Simulation summary

| Crystal | Symmetry | System | Functional | Remark | Heat of formation [eV atom⁻¹] |
|---|---|---|---|---|---|
| ordered VMoS0.5Se3.5 | P3m1 | - | r2SCAN+rVV10 | doubtful: it includes the strain energy of another functional's geometry | -0.83 |
| Ge2In2O5 | P-3m1 | - | MACE-MPA-0 (machine-learned potential) | doubtful: it includes the strain energy of another functional's geometry | -1.21 |
| MgSi3 | P-6m2 | - | rSCAN | doubtful: it includes the strain energy of another functional's geometry | 0.52 |
| HfSi5N8 | Pm | - | PBE | doubtful: it includes the strain energy of another functional's geometry | -1.13 |
| Au2In | P6_3/mmc | - | WC | doubtful: it includes the strain energy of another functional's geometry | -0.13 |
| Al2CaS4 | Fd-3m | - | PBEsol | doubtful: it includes the strain energy of another functional's geometry | -1.36 |
| RhAg | Cmmm | - | MACE-MPA-0 (machine-learned potential) | - | 0.29 |
| Pb2TiSnO6 | Amm2 | - | PW91 | doubtful: it includes the strain energy of another functional's geometry | -1.85 |
| PdNiSi | F-43m | - | PBEsol | - | -0.19 |
| ordered Cd1.5Mg0.5SnO3 | P4mm | - | rVV10 | - | -1.23 |
| Ti4WC5 | R-3m | - | PBE | - | -0.73 |
| InGa2P3 | I-4m2 | - | PBEsol | - | -0.32 |
| Al2SeS | P-6m2 | P-6m2 order with 0% unlike pairs | PET-MAD-S 1.6+D3(BJ) (machine-learned potential) | - | -0.93 |
| ordered PdGe0.25Si0.75 | Pm | - | PET-OMat-S (machine-learned potential) | - | -0.50 |
| ZnGe2HfO5 | P3m1 | - | rev-vdW-DF2 | - | -1.89 |
| Ba3CdP2O | P4/mmm | - | PBE | - | -1.24 |